Compound & Space group & System & Theory & Remark & Result \\
\hline
interstitial O near the interface of amorphous Al2O3 on amorphous In3GaZn2O8 & - & 2.8 Å into the amorphous In3GaZn2O8 from interface 1, bonded to 1 In + 1 O + 1 Zn at charge +2, bonded to 1 Al + 2 In + 1 Zn at charge -2, Fermi level at the VBM of amorphous In3GaZn2O8, against O2 molecules & HISS & one site in one model; not converged with the cell's size; not checked against measurements & defect formation energy in charge state +2 -1.59 eV; defect formation energy in charge state 0 0.54 eV \\
Ta/Al(111) (single adatom, B step, triangular microfacet) & - & - & RPBE & the same calculation in r2SCAN+rVV10 missed its lab check on barriers; the adatom is metastable, as it's lower once it enters or rearranges the surface; it may sink or react before it hops; the adatom is partly embedded, or the surface buckles under it & ledge diffusion barrier, hopping at the foot of the step 0.262 eV \\
reaction Ni(tmeda)Cl2(g) + chd(g) → Ni(s) + tmeda(g) + C6H6(g) + 2 HCl(g) & - & chd: 1,3-cyclohexadiene, tmeda: tetramethylethylenediamine & CCSD(T) with measured sublimation enthalpies & - & reaction enthalpy at 298 K 1.26 eV \\
reactant complex of the gas-phase ligand exchange Ti(N(CH3)2)3Cp + AlCl3 → Ti(N(CH3)2)3Cl + AlCpCl2 & - & S = 0 & ωB97X-D3(BJ) & - & r(Ti–C) of the scissile bond 2.34 Å; titanium-carbon bond order from Mayer analysis for the bond that the reaction breaks 2.10; r(Al–Cl) of the scissile bond 2.13 Å; aluminum-chlorine bond order from Mayer analysis for the bond that the reaction breaks 1.04; r_Ti–Cl (bond formed during the reaction) 3.95 Å; Mayer bond order of the Ti–Cl bond formed in the reaction 0.06 \\
supported Pd6 cluster on low-cristobalite SiO₂(101) covered with OSiMe3 at 2.4 groups/nm² and OH at 2.4 groups/nm² & - & most favorable adsorption geometry found, cluster unreacted with the surface & HSE06+D3(BJ)//r2SCAN+rVV10 & the same calculation in r2SCAN+rVV10 missed its lab check; may include a change of the surface itself; an atom lies within the surface & energy released per atom on forming the adsorbed cluster from free gas-phase atoms (positive if exothermic) 1.98 eV \\
wurtzite AlN & - & Hf–Li complex (HfAl–LiAl), charge +1, spin 1, about Cs symmetry, nucleus: Hf with 5 N at 1.99 to 2.82 Å, part of the defect, 4.43 Å from the atom with the most spin & PBEsol on HSE06 geometries & the isotropic part lacks core polarization & isotropic hyperfine coupling constant of ¹⁷⁷Hf -0.60 MHz; axial part (A∥ − A_iso)/2 of the ¹⁷⁷Hf hyperfine tensor 1.22 MHz \\
ordered Hf₀.₅Zr₀.₅O₂ & Pc & Pt at the Hf position (PtHf), polar orthorhombic phase, Hf and Zr in alternate (001) planes, charge -1, spin 1/2, about C1 symmetry, nucleus: Pt with 5 O at 2.02 to 2.20 Å, part of the defect and with the most spin & r2SCAN on HSE06 geometries & transition-metal guests' couplings missed their lab check; the orbital term is left out, and may be large; in a test radical the isotropic part was over 25% off the all-electron value & ¹⁹⁵Pt dipolar hyperfine constant A_dip (A∥ = A_iso + 2A_dip) 202 MHz \\
glassy GeSe₂ & - & reaction Ge-Se + HF → Ge-F + H-Se of one molecule with one Ge-Se bond, at the top of the reaction barrier for one typical 2.38 Å bond, first shell of attacked Ge: 4 Se, of departing Se: 2 Ge, starting angle at Se 80° & r2SCAN+rVV10 & a learned potential made the glass & QTAIM charge of the attacked Ge center 1.21 e; net Bader charge on the departing Se -0.54 e; Bader charge on the F atom of the molecule -0.72 e; q_Bader(transferred H) 0.47 e \\
near-interface Ga_Si in a-SiO₂/a-InGaZnO₄ (model 2) & - & distance to interface 1 = 0.6 Å, in a-SiO₂, O coordination number 4 & HISS & one site in one model; the same calculation in HSE06 missed its lab check & (0/-1) charge transition level above the VBM of amorphous InGaZnO₄ 1.37 eV \\
BaTiO₃ (perovskite, 8 f.u. cell, 1 Y in place of Ti, 1 F in place of O) & - & most favorable arrangement found, cell and ions relaxed, space group P1, referred to pseudo-cubic axes a ≤ b ≤ c & r2SCAN+rVV10 & not checked against measurements; includes local shifts around the defects & polar displacement parallel to b averaged over titanium sites 0.069 Å; avg. Ti polar shift ∥ c 0.146 Å \\
Nb & Im-3m & Pd solute substituting for Nb at the screw dislocation with Burgers vector 1/2⟨111⟩, 1/2⟨111⟩ dislocation, line along ⟨111⟩, one defect every 8.5 Å along the dislocation & RPBE on PBEsol geometries & the same calculation in r2SCAN missed its lab check in other metals; only the best place tried, as it's hardly bound or is repelled & binding energy to the dislocation (positive = attractive) -0.07 eV \\
cubic Y₂O₃ & Ia-3 & Cl at the O position (ClO), μ_tot(q = 0) = 1 μB, μ_tot(q = -1) = 2 μB & HSE06 hybrid DFT & - & mass-weighted structural difference ΔQ = (Σ mi ΔR_i²)^½ between charge states 0 and -1 2.80 amu^½ Å; largest shift in atomic position between the relaxed 0 and -1 charge states 0.15 Å \\
interstitial C at the Σ3 (112)[1-10] symmetric tilt grain boundary in fluorite CoSi2 & - & segregant areal density 0.96 nm^-2 & DFT (PBEsol) & not checked against measurements & E_seg (best site, relative to the matching site in bulk CoSi₂, negative if bound) -0.59 eV \\
SiH₂Cl₂ adsorbed on Ge(111)-(1×1)-H with monolayer H termination of the top Ge atoms & - & intact molecule, surface coverage 0.80 nm^-2 & r2SCAN+rVV10 & - & shortest nonbonded Cl···H distance between adsorbate Cl and surface H 3.10 Å; largest change in d(Si–Cl) from the free to the adsorbed molecule 0.002 Å; largest change in d(Si–H) from the free to the adsorbed molecule -0.001 Å \\
RuAl(110)/FE-HfO₂(001) (Pca2_1)/RuAl(110) junction at zero bias (short circuit) & - & 8 cation planes thick, CsCl-type RuAl strained to fit the film, abrupt single-domain model, polarization counted from cubic fluorite, polarized from bottom to top, with one O moved from the film's outermost layer into the electrode at the top interface, one per 79 Å², neutral cell, planes counted from the interface that the polarization points away from & r2SCAN+rVV10 & not checked against measurements & change in band position relative to the Fermi level in cation plane 7 on introducing the defect -0.29 eV; change in band position relative to the Fermi level in cation plane 8 on introducing the defect -0.23 eV \\
Mo & Im-3m & ordered alloy with Pd on 1 of 16 Mo sites, neutral Mo15Pd cell of symmetry Pm-3m, in tension along [100], other stresses relaxed & r2SCAN meta-GGA & - & true tensile stress at 1% strain 3.25 GPa; true tensile stress at 2.5% strain 7.72 GPa; true tensile stress at 5% strain 14.2 GPa; true tensile stress at 7.5% strain 19.3 GPa; true tensile stress at 10% strain 22.6 GPa; true tensile stress at 11.2% strain 23.4 GPa \\